DFT results

r²SCAN+rVV10 gives Pmmn Ag3Sn(100) on Fm-3m DyH2(110) an ideal work of separation (W_sep) of 1.42 J/m^2, a shortest nearest-neighbour distance across the interface of 2.37 Å and a work function of Ag3Sn minus that of DyH2 of 2.79 eV.

r²SCAN+rVV10 predicts that P21/c Ba3As14(010) on Cmc21 BaMgF4(010) has an ideal work of separation (W_sep) of 0.260 J/m^2, a shortest nearest-neighbour distance across the interface of 2.57 Å and a dipole potential step across the interface of 1.62 eV.

r²SCAN+rVV10 predicts that the Cu(100) [Fm-3m]/MnAs(10-10) [P6_3/mmc] interface has an ideal work of separation (W_sep) of 2.00 J/m^2, a shortest nearest-neighbour distance across the interface of 2.29 Å and a work function of Cu minus that of MnAs of -0.295 eV.

r²SCAN+rVV10 gives P-3m1 ZrSe2(0001) on P63/mmc MoSe2(0001), fit 2 an ideal work of separation (W_sep) of 0.295 J/m^2, a shortest nearest-neighbour distance across the interface of 3.48 Å and a dipole potential step across the interface of 0.254 eV.

r²SCAN+rVV10 predicts that Pm-3m BaSnO3(100) on Fm-3m PbS(100) has an ideal work of separation (W_sep) of 1.74 J/m^2, a shortest nearest-neighbour distance across the interface of 2.51 Å and a dipole potential step across the interface of 0.0712 eV.

r²SCAN+rVV10 gives the Bi(0001) [R-3m]/Ru5Si3(110) [Pbam] interface an ideal work of separation (W_sep) of 2.05 J/m^2, a shortest nearest-neighbour distance across the interface of 2.69 Å and a work function of Bi minus that of Ru5Si3 of -0.585 eV.

r²SCAN+rVV10 gives the BaZrO3(100) [Pm-3m]/PbF4(001) [I4/mmm] interface an ideal work of separation (W_sep) of 1.01 J/m^2, a shortest nearest-neighbour distance across the interface of 2.11 Å and a dipole potential step across the interface of -2.94 eV.

r²SCAN+rVV10 predicts that the Mg(10-10) [P6_3/mmc]/Ni3Si(100) [Pm-3m] interface, lattice match 4 has an ideal work of separation (W_sep) of 3.18 J/m^2, a shortest nearest-neighbour distance across the interface of 2.42 Å and a work function of Mg minus that of Ni3Si of -1.39 eV.